[VASP (PBEsol, Makov-Payne)] Ge dopant in Al43In5N48: depth of the (+/−) level = -0.157 eV, U parameter of the defect centre = 0.407 eV
[VASP (PBEsol, Makov-Payne)] Ge dopant in Al48N48: depth of the (+/−) level = 0.523 eV, U parameter of the defect centre = -0.685 eV
[our DFT code (r²SCAN, Freysoldt)] strained Al17Ga29B2N48:C with ε = −1.5%: depth of the (+/−) level = 0.0679 eV, U parameter of the defect centre = -0.0487 eV
[VASP (PBEsol, Makov-Payne)] Sn dopant in Al24Ga24N48: depth of the (+/−) level = -0.288 eV, E_opt = 0.909 eV
[VASP (PBEsol, Makov-Payne)] Ge in Al18Ga30N48 at +1% strain: depth of the (+/−) level = -0.835 eV, E_opt = 0.495 eV
[HSE (32% exact exchange) with Kumagai-Oba charge correction] Ge dopant in Al37Ga11N48: depth of the (+/−) level = 0.521 eV, U parameter of the defect centre = -0.698 eV, E_opt = 2.40 eV
[VASP (PBEsol, Makov-Payne)] strained Al36Ga10B2N48:Sn with ε = +1%: depth of the (+/−) level = -0.0837 eV, E_opt = 0.886 eV
[VASP (PBEsol, Makov-Payne)] Sn dopant in Al35Ga10In3N48: depth of the (+/−) level = -0.114 eV, U parameter of the defect centre = 0.318 eV, E_opt = 1.23 eV